We ran r²SCAN+rVV10 with HSE06 band edges on the MgF2(110)/ZnF2(110) interface and found that its valence band offset (MgF2 relative to ZnF2) is -0.902 eV and its conduction band offset (MgF2 relative to ZnF2) is 2.58 eV.
We ran r²SCAN+rVV10 with HSE06 band edges on the CdCN2(01-12)/CaO(100) interface and found that its valence band offset (CdCN2 relative to CaO) is 0.446 eV and its conduction band offset (CdCN2 relative to CaO) is -1.27 eV.
When the AlPO4(10-10)/monoclinic HfZrO4(10-2) [ferroelectric hafnia (210)] interface is calculated with r²SCAN+rVV10 with HSE06 band edges, the valence band offset (AlPO4 relative to HfZrO4) is -3.76 eV and the conduction band offset (AlPO4 relative to HfZrO4) is -1.64 eV.
We ran r²SCAN+rVV10 with HSE06 band edges on Pnma BaBr2(100) on Fd-3m C(100) and found that its valence band offset (BaBr2 relative to C) is -0.775 eV and its conduction band offset (BaBr2 relative to C) is -0.888 eV.
We ran r²SCAN+rVV10 with HSE06 band edges on the GaSb(110)/Mg2Ge(110) interface and found that its valence band offset (GaSb relative to Mg2Ge) is 0.0397 eV and its conduction band offset (GaSb relative to Mg2Ge) is 0.233 eV.
We ran r²SCAN+rVV10 with HSE06 band edges on the GaS(0001)/WSe2(0001) interface and found that its valence band offset (GaS relative to WSe2) is -1.01 eV and its conduction band offset (GaS relative to WSe2) is -0.152 eV.
When the Cs2HgO2(001)/rhombohedral GeTe(11-20) interface is calculated with r²SCAN+rVV10 with HSE06 band edges, the valence band offset (Cs2HgO2 relative to GeTe) is -0.169 eV and the conduction band offset (Cs2HgO2 relative to GeTe) is 2.53 eV.
We ran r²SCAN+rVV10 with HSE06 band edges on the MgF2(100)/rhombohedral Al2O3(01-12) interface and found that its valence band offset (MgF2 relative to Al2O3) is -2.38 eV and its conduction band offset (MgF2 relative to Al2O3) is -0.940 eV.
We ran r²SCAN+rVV10 with HSE06 band edges on the MgCl2(0001)/InAs(110) interface and found that its valence band offset (MgCl2 relative to InAs) is -3.90 eV and its conduction band offset (MgCl2 relative to InAs) is 2.82 eV.
When the AlGaN2(100) [wurtzite (11-20)]/GaP(110) interface is calculated with r²SCAN+rVV10 with HSE06 band edges, the valence band offset (AlGaN2 relative to GaP) is -1.57 eV and the conduction band offset (AlGaN2 relative to GaP) is 0.606 eV.
When the SnO2(100)/SnS2(0001) interface, lattice match 2 is calculated with r²SCAN+rVV10 with HSE06 band edges, the valence band offset (SnO2 relative to SnS2) is -1.77 eV and the conduction band offset (SnO2 relative to SnS2) is -1.20 eV.
When the CaMoO4(001)/ZnGeN2(010) interface is calculated with r²SCAN+rVV10 with HSE06 band edges, the valence band offset (CaMoO4 relative to ZnGeN2) is -1.77 eV and the conduction band offset (CaMoO4 relative to ZnGeN2) is -0.218 eV.
We ran r²SCAN+rVV10 with HSE06 band edges on the Rb2PbCl6(111)/Cs2SnCl6(111) interface and found that its valence band offset (Rb2PbCl6 relative to Cs2SnCl6) is 0.103 eV and its conduction band offset (Rb2PbCl6 relative to Cs2SnCl6) is -1.54 eV.
We ran r²SCAN+rVV10 with HSE06 band edges on Fm-3m NaCl(100) on Pnma CaSnO3(010) and found that its valence band offset (NaCl relative to CaSnO3) is -0.593 eV and its conduction band offset (NaCl relative to CaSnO3) is 1.88 eV.
When the CaS(100)/Ba3V2O8(01-12) interface is calculated with r²SCAN+rVV10 with HSE06 band edges, the valence band offset (CaS relative to Ba3V2O8) is 2.57 eV and the conduction band offset (CaS relative to Ba3V2O8) is 0.622 eV.
We ran r²SCAN+rVV10 with HSE06 band edges on the MgPdF6(01-12)/MgTiO3(01-12) interface and found that its valence band offset (MgPdF6 relative to MgTiO3) is -1.63 eV and its conduction band offset (MgPdF6 relative to MgTiO3) is -2.66 eV.